Simulation summary

Compound; Symmetry; System; Functional; Remark; Result
Cu(CF3C(O)CC(CF3)O)(vtms) adsorbed on Al-terminated θ-CuAl2(001); -; vtms: vinyltrimethylsilane, SiC5H12; RPBE//rev-vdW-DF2; the same calculation in rev-vdW-DF2 missed its lab check; formation energy (against Cu(s), CH4(g), SiH4(g), H2O(g), HF(g) and H2(g)) 14.54 eV
polar orthorhombic ZrO₂ whose cation sites are 12.5% Al and 6.25% Ge, with 3.12% of the O sites vacant to compensate; -; stress-free, one quasi-random Zr26Al4Ge2O62 cell; DFT-LDA; "not checked against measurements; the polar phase is strongly distorted; uncertain, as one strain is very soft"; "Hill average of the bulk modulus, K_H 167 GPa; Hill shear modulus, G_H 62 GPa"
diamond (carbon); -; substitutional N impurity, charge -1, no free-carrier scattering, 1e20 defects/cm³; r2SCAN + T-matrix and Boltzmann transport; this method missed its lab check on dopants that give free carriers; "lattice contribution to thermal conductivity at room temperature including boundary scattering with L_b = 20 nm 66.7 W/m·K; lattice contribution to thermal conductivity at room temperature including boundary scattering with L_b = 100 nm 197 W/m·K; lattice contribution to thermal conductivity at room temperature including boundary scattering with L_b = 1000 nm 461 W/m·K"
[In(OH)₂(H₂O)₄]⁺(aq); -; octahedral, singlet; ωB97M-V/SMD//B3LYP-D4 with 12 explicit outer waters; -; average total IAO charge on the outer-sphere water molecules 0.32 e
gaseous In(iPr-amd)3; -; from the crystal with space group R3, 1 formula unit per primitive cell, an ordered model of a disordered crystal; rev-vdW-DF2; -; "net dipole moment 0.13 D; smallest harmonic vibrational wavenumber ν̃_min 33 cm^-1; mean In–N bond distance 2.280 Å"
a-SiO₂ (4.1 OH/nm²); -; "band of the rock of CH3 bonded to C (mixed with the C-C stretch of CH2 bonded to C and Si; the lower in wavenumber of 2 such; one mode per cell) at the reacting site after the step O-H* + Si(nPr)Cl3 → O-Si(nPr)Cl2* + HCl, 1.5 nm² cell"; rev-vdW-DF2; "not checked against measurements; one small patch, and a learned potential made the glass; the product may have lower forms"; surface-normal component of the infrared intensity per cell 10 km/mol
gaseous Fe(C2H4)(CO)4; -; name: tetracarbonyl(ethylene)iron; B2GP-PLYP-D3(BJ)//ωB97X-D3(BJ); "not checked against measurements; the double hybrid and the other functionals disagree"; adiabatic ionization energy (AIE) 8.88 eV
tantalum(IV) carbide; #225; chlorine trapped by the tantalum vacancy, Cl next to 5 Ta and 9 C, host C displaced off the lattice sites, including the vacancy's formation, Cl taken from Cl2 gas, removed Ta referred to the pure element; r2SCAN meta-GGA; not checked against measurements; "solution energy without ZPE correction 7.06 eV; E_sol (with ZPE) 7.10 eV"
m-zirconium(IV) oxide; -; As on the O site, charge 0, spin 1/2, on the O site with 3 Zr at a mean 2.09 Å, about C1 symmetry, nucleus: Zr with 6 O at 2.03 to 2.27 Å and 1 As at 2.83 Å, 2.83 Å from the atom with the most spin; DD-PBE0 on HSE06 geometries; "this charge is never the stable one; the isotropic part is numerically unsure by about 3 MHz; the isotropic part lacks core polarization"; isotropic ⁹¹Zr HFCC -14.9 MHz
amorphous In-Ga oxide (In:Ga = 3:1); -; "O atom (bonded to 3 In and 1 Ga; 2.37 Å from the defect) at an O vacancy holding one H (charge +1; as H on metal; the missing O was bonded to 3 In and 1 Ga; nearest metals In at 2.0 Å, In at 2.2 Å, In at 2.3 Å, Ga at 2.9 Å and In at 3.7 Å)"; LAK on r2SCAN geometries; "such values missed their lab check; a learned potential made the glass"; C_Q(¹⁷O) -2.16 MHz
NH(a) → H(a) + N(a) dissociation step on the Si-terminated (112) facet of tetragonal WSi₂; -; -; r2SCAN+rVV10//rev-vdW-DF2; not checked against measurements; energy of reaction with all species adsorbed separately -0.16 eV
interstitial O at the (101) twin boundary in C54 TiSi2; -; one solute atom per 0.80 nm², with a the shortest axis and c the longest; RPBE; not checked against measurements; ground-state-site segregation energy from an interstitial site in bulk TiSi₂ (negative if energetically favourable) -0.39 eV